Calculated properties

[PBEsol ΔSCF on HSE06 geometries] Al2O3 on InGaZnO4 (both amorphous), Ga atom (bonded to 4 O at 1.82 to 1.90 Å; 3.4 Å from the defect's centre; 1.2 Å into the amorphous InGaZnO4 from the interface) at an O vacancy with added H (charge +3; 0.4 Å into the amorphous InGaZnO4 from the interface) in a stack (remark: atoms' shifts narrowly missed their lab check; one small model of the interface; includes a wider rearrangement of the stack; an unsure alignment; atoms move off their sites; the passivant doesn't stay bonded at the defect): Ga 2p binding energy shift with respect to the same atom without the defect = 0.68 eV, Ga 2p core-level shift in the initial-state approximation, with respect to the same atom in the absence of the defect = 0.79 eV, Ga 2p chemical shift due to final-state effects, relative to the same atom in the defect-free system = -0.11 eV
[r²SCAN+rVV10//rev-vdW-DF2] reaction H2O* + O* → 2 OH* on Al/Co-terminated CoAl(110) precovered with 6.6 AlCl per nm², supercell area of 0.91 nm² (remark: not checked against measurements; an adsorbed state may be short-lived; the slab's lower magnetic state isn't used): reaction energy E_rxn, non-interacting separate adsorbates = -0.47 eV
[transition-state theory with Eckart tunneling on r²SCAN-D4//ωB97X-D3(BJ)] gas-phase protolysis Ti(N(CH3)2)3Cp + N2H4 → Ti(N(CH3)2)2(NH2NH)Cp + HN(CH3)2 (remark: the same calculation in ωB97M-V missed its lab check on rates): log10 of the high-pressure-limit rate constant (cm³ molecule⁻¹ s⁻¹) at 100 °C = -24.7, log10 of the high-pressure-limit rate constant (cm³ molecule⁻¹ s⁻¹) at 200 °C = -23.0, log10 of the high-pressure-limit rate constant (cm³ molecule⁻¹ s⁻¹) at 300 °C = -21.8, log10 of the high-pressure-limit rate constant (cm³ molecule⁻¹ s⁻¹) at 400 °C = -21.0
[r²SCAN with a full core hole] a-GaZnO (Ga:Zn = 1:5), O atom (neighbours Zn at 1.83 Å (which has 4 O), Zn at 1.86 Å (4 O), Zn at 1.91 Å (4 O); 2.74 Å from the defect) at an O vacancy (charge +2; the missing O was bonded to 1 Ga and 2 Zn; nearest metals Ga at 2.4 Å, Zn at 2.7 Å, Zn at 2.7 Å, Zn at 2.7 Å and Zn at 2.8 Å), broadening of 1 eV, energy axis shifted so the ZnO peak matches experiment (remark: such values missed their lab check; a learned potential made the glass): leading-edge position of the O K-edge XAS at σ_abs = 0.25 Mb = 531.74 eV, center of mass of the O K-edge XAS spectrum between 528 and 548 eV = 538.77 eV, energy position of peak 1 of 2 in the O K-edge X-ray absorption near-edge structure = 536.6 eV, hν at the 2nd of 2 O K-edge absorption maxima = 546.7 eV
[rev-vdW-DF2 with HSE06 band edges] ordered ZnSe0.25S0.75 in P-43m, #215, Hf atom occupying a Zn lattice site, atomically ordered alloy, each species in equilibrium with its pure elemental phase (remark: not checked against measurements): E_form (EF at midgap) = 0.15 eV, defect charge state q (EF at midgap) = 2 e
[r²SCAN molecular dynamics] clean wurtzite ZnO(10-10) surface, recoil ejection of Zn from the surface, PKA: Zn with 4 Zn–O bonds to the surface, depth from topmost atom: 0.84 Å, direction: outward normal, cell: 1.34 nm², temperature: 0 K (remark: not checked against measurements): estimated outward kinetic energy of the ejected Zn atom after a recoil of 14.72 eV = 1.54 eV
[CCSD(T)//ωB97X-D3(BJ)] the gas-phase dissociation Ta(NEt)F3 → Ta(NEt)F2 + F (remark: not checked against measurements): bond dissociation energy at 0 K = 6.47 eV
[HSE06 hybrid DFT] indium gallium zinc oxide in R3m, #160, interstitial Au, chemical potentials referenced to the elemental phases (remark: a lower state may be missing; the guest may have taken a host atom's site; not checked against measurements): energy of formation for net charge +3 with the electron chemical potential at the VBM = -0.04 eV
[optB88-vdW//rev-vdW-DF2] the reaction Ti(CH3CH(CH3)O)4(g) + 2 SiH3Cl(g) → TiSi2(s) + 4 CH3C(CH3)O(g) + 4 H2(g) + 2 HCl(g) (remark: this method missed its lab check, putting depositions too far uphill): electronic energy change of the reaction, ΔE = 7.33 eV, thermodynamic driving force as ΔG of reaction at 200 °C, each gas at 1 bar = 1.81 eV, thermodynamic driving force as ΔG of reaction at 300 °C, each gas at 1 bar = 0.83 eV, thermodynamic driving force as ΔG of reaction at 400 °C, each gas at 1 bar = -0.15 eV
[LAK on r²SCAN geometries] a-GaZnO (Ga:Zn = 1:1), O atom (bonded to 2 Ga and 1 Zn; 2.74 Å from the defect) at interstitial H (charge -1; as H on metal; nearest metals Zn at 1.6 Å, Zn at 2.0 Å, Zn at 3.2 Å, Ga at 3.2 Å and Zn at 3.5 Å) (remark: such values missed their lab check; a learned potential made the glass; usually not the lowest form at this charge): ¹⁷O C_Q = 4.59 MHz
[r2SCAN meta-GGA] amorphous multicomponent oxide with In, Ga and Zn cations in a mole ratio of 3:1:1, O atom (bonded to 2 In and 1 Ga; 3.00 Å from the defect) at interstitial H (charge -1; as H on metal; nearest metals Zn at 1.6 Å, In at 2.3 Å, In at 2.6 Å, Zn at 3.7 Å and Ga at 3.7 Å) (remark: not checked against measurements; a learned potential made the glass; usually not the lowest form at this charge; includes a lasting rearrangement of the glass; without the cell's charged background, about 0.2 eV higher per unit of positive charge; with the core hole its sign may differ): O 1s BE shift (initial state only) vs. mean O BE of the defect-free film = -0.50 eV, O 1s binding energy shift in the initial-state approximation, relative to the same atom without the defect = -0.15 eV
[HSE06-D3//r²SCAN+rVV10] Pt(MeCp)Me3 adsorbed on bare β-Si3N4(0001), coverage 0.67 per nm², reacted: split into PtC9H15 (on N and Si) and H (on N), 3 Pt-C and 1 C-H bonds opened (remark: not checked against measurements; the surface is metastable, as it has a lower form; other products may be lower): reactive chemisorption energy, gas-phase reference (negative = exothermic) = -8.01 eV
[r²SCAN with semicore states] a-InZnO (In:Zn = 5:1), O atom (bonded to 4 In at 2.05 to 2.47 Å) (the higher in coupling of 2 such), defect-free quenched configuration #7 (remark: such values missed their lab check; a learned potential made the glass): ¹⁷O C_Q = -3.27 MHz
[r²SCAN+rVV10] clean (110) face of GaAs, reaction Te(C2H5)2(g) → TeC2H5* + C2H5* (dissociative adsorption; TeC2H5 goes to the Ga atom and C2H5 to the As atom) at two bonded surface atoms (bare Ga and bare As), 1.35 nm² supercell: d(Te–Ga) at the TS (bond formed) = 2.73 Å, d(C–As) at the TS (bond formed) = 2.66 Å, TS bond length of the Te–C bond that is cleaved = 2.98 Å, lower bound on the magnitude of the imaginary frequency at the transition state = 272 cm^-1
[r2SCAN meta-GGA] zb-AlN:In,Y with In on 12.5% and Y on 12.5% of cation sites, fully relaxed Al36In6Y6N48 supercell, one special quasi-random structure (remark: not checked against measurements): E − Ewz = 58.3 meV per formula unit
[r2SCAN meta-GGA] hexagonal gallium nitride, Li-Si pair (Li_Ga–Si_Ga), charge 0, Cs symmetry, local vibrational mode: the 5th highest of 11, mostly of atoms other than the defect's Si and Li, in a phonon gap (remark: its lab check passed, but had no case like this): isotopic shift Δν in the harmonic approximation (³⁰Si relative to ²⁸Si at the Si atom of the defect) = -0.5 cm^-1, isotope shift Δω of the harmonic mode frequency for the ⁶Li defect relative to the ⁷Li defect = 1.7 cm^-1, harmonic ¹⁴N → ¹⁵N isotope shift for an N atom 1.73 Å from the defect Si atom = -6.9 cm^-1